Simulation summary

Within rMS-RPBEl, NiPdV$_4$ (Cmmm) (under biaxial strain of +3% in the (001) plane, other dimensions fixed) is found to have a density of states within about 0.2 eV of the Fermi energy of 1.119 states/eV per atom.